Computed values

1. triclinic Al3 As5 In3 P1 in No. 1: DFT (PBEsol) electron effective mass m* 0.07 m₀
2. monoclinic ordered Sr<sub>1.5</sub>Ca<sub>0.5</sub>GeS<sub>4</sub> in No. 5: GLLB-SC electron effective mass m* 0.55 m₀
3. monoclinic Al1 Ga1 S1 Se2 in No. 9: DFT (PBEsol) electron effective mass m* 0.21 m₀
4. tetragonal rubidium cadmium fluoride Rb<sub>2</sub>CdF<sub>4</sub> in No. 139: LDA (VWN) electron effective mass m* 0.50 m₀
5. BaSrPd2Te2 in Pc: DFT (r2SCAN) electron effective mass m* 0.26 m₀
6. tetragonal InAsO<sub>4</sub> (indium arsenate) in No. 141: DFT (r2SCAN) electron effective mass m* 0.25 m₀
7. monoclinic Pt1 S6 Se2 in No. 12: AK13 electron effective mass m* 0.96 m₀
8. orthorhombic Al4 O10 Si1 Zr1 in No. 38: DFT (PBEsol) (remark: doubtful) electron effective mass m* 2.58 m₀
9. CsKLi2Cd2O4 in Cm: DFT (PBEsol) electron effective mass m* 0.35 m₀
10. orthorhombic Hf1 O8 Si1 Sn2 in No. 71: TASK electron effective mass m* 0.36 m₀
11. monoclinic ordered Hf<sub>0.5</sub>Ti<sub>0.5</sub>NiSi<sub>0.5</sub>Ge<sub>0.5</sub> in No. 8: DFT (PBEsol) (remark: doubtful) electron effective mass m* 0.74 m₀
12. monoclinic At1 Br1 Mg1 in No. 12, nanosheet, 2 layers: rVV10 electron effective mass m* 0.22 m₀
13. monoclinic ordered In<sub>0.5</sub>Al<sub>0.5</sub>P<sub>0.5</sub>Sb<sub>0.5</sub> in No. 9: TASK (remark: doubtful) electron effective mass m* 0.22 m₀
14. monoclinic manganese nickel vanadium oxide MnNiV<sub>2</sub>O<sub>7</sub> in No. 5: DFT (r2SCAN) (remark: not the ground state; doubtful) electron effective mass m* 2.48 m₀
15. monoclinic Ga1 In2 Se2 Te1 in No. 8: DFT (LDA) electron effective mass m* 0.07 m₀
16. monoclinic Br2 O2 Pb4 S1 in No. 12: HSE12+SOC (remark: doubtful) electron effective mass m* 0.88 m₀